compound, space group, method, remark, electron effective mass m* [m0]
orthorhombic Pb2SrS3, No. 71, SOGGA11, doubtful, 0.26
monoclinic ZrSe2Br2, No. 12, rVV10, -, 0.54
SrPbBr3Cl, Pmm2, r²SCAN, -, 0.45
cubic CsRbV2N4, No. 216, r²SCAN, -, 0.26
Zn8SeTe7, P-42m, GGA-PBEsol, -, 0.09
monoclinic MgYCuAsP, No. 8, HSE12+SOC, doubtful, 0.45
hexagonal Ca3BSbO3, No. 194, GGA-PBEsol, -, 0.71
orthorhombic Ba2SeS2, No. 36, r²SCAN+D4, -, 0.52
Ba3HfSn2O9, P-3m1, r²SCAN, -, 0.31
rhombohedral Cd6SeTe5, No. 146, r²SCAN+D3(BJ), -, 0.09
monoclinic LaGaSeS, No. 6, TM, -, 0.45
monoclinic MgAgInTe3, No. 8, GGA-PBEsol, -, 0.07
monoclinic Mg2CuInSe4, No. 8, r²SCAN+rVV10, doubtful: the gap is so narrow that the bands may be inverted, 0.10
orthorhombic BaPbSnO4, No. 63, GGA-PBEsol, -, 0.47
tetragonal PbCdSe2, No. 115, vdW-DF-C09, -, 0.86
tetragonal CaZnSiTe4, No. 82, r²SCAN, -, 1.81
tetragonal NaCuAsO4, No. 82, PBEsol+U, doubtful, 7.54
monoclinic YGa2Cu3O6, No. 12, r²SCAN, -, 0.55
Cs3Rb3ZnHg2Te3, Imm2, GGA-PBEsol, doubtful, 0.32
Li3PSe4, P-43m, GGA-PBEsol, -, 0.74
orthorhombic Mg4STe3, No. 31, r²SCAN, -, 0.22
orthorhombic CaMg2Se3, No. 71, SCAN+rVV10, doubtful, 0.46
triclinic KSnSe3, No. 2, r²SCAN, -, 0.55
monoclinic FrCs2K3Br6, No. 12, r²SCAN, -, 0.38
monoclinic InGaAt6, No. 5, rVV10, doubtful: the gap is so narrow that the bands may be inverted, 0.07
rhombohedral MgLa2HfO6, No. 148, r²SCAN, -, 2.43
RbK2TlI4, P2/m, vdW-DF-cx, doubtful, 0.51
Rb2LiAlH6, P-3m1, GGA-PBEsol, -, 0.44
tetragonal In2Ga2BAs5, No. 119, HISS, -, 0.10
triclinic MgGaAlSeSTe2, No. 1, r²SCAN, doubtful: two programs disagree under PBEsol, 0.48
trigonal BiTeF, No. 156, PBEsol+D3(BJ), doubtful: it relaxed to a cell whose proportions differ from the given one's by over 8%, 0.19
orthorhombic Li2BaGeSe2S2, No. 42, AM05, -, 0.42